First-principles data

[HSE06 ΔSCF on r2SCAN+rVV10 geometries] amorphous Si₃N₄ bearing 4.3 NH₂ groups and 4.3 NH groups per square nanometer, C atom (bonded to 3 H and C) of intact adsorbed MeCHO, adsorption density 0.86 nm⁻² (remark: its lab check passed, but had no case like this; one small patch, and a learned potential made the glass; the surface is metastable, as it has a lower form; at best metastable, as a reacted form is lower): binding energy Eb of the carbon 1s level with respect to the vacuum level of the surface without adsorbates (calibrated to one measured line) = 289.23 eV
[RPBE ΔSCF on r2SCAN+rVV10 geometries] Ru(0001) (clean surface), C atom (in C5H5Ru; bonded to H, 2 C and Ru; one of 5 alike) of the adsorbed product of the step RuCp2 → Ru(C5H5)* + C5H5*, adsorption density 0.99 nm⁻² (remark: its lab check passed, but had no case like this; the product may have lower forms): C 1s core-electron binding energy (CEBE) from EF on a scale anchored to one measured line = 284.51 eV
[HSE06 ΔSCF on r2SCAN+rVV10 geometries] (101) surface of α-cristobalite SiO₂ with a single-silanol density of 4.9 nm⁻², C atom (in a molecule with no bond to the surface; bonded to H and 2 C; one of 4 alike) of intact adsorbed benzotriazole, adsorption density 0.61 nm⁻² (remark: its lab check passed, but had no case like this): binding energy Eb of the carbon 1s level with respect to the vacuum level of the surface without adsorbates (calibrated to one measured line) = 290.63 eV
[r2SCAN ΔSCF on r2SCAN+rVV10 geometries] bare RuAl(110), C atom (bonded to H, O and 2 C) of intact adsorbed AlMe2(OiPr), coverage 1.00 per nm² (remark: its lab check passed, but had no case like this; at best metastable, as a reacted form is lower): C 1s core-electron binding energy (CEBE) from EF on a scale anchored to one measured line = 286.64 eV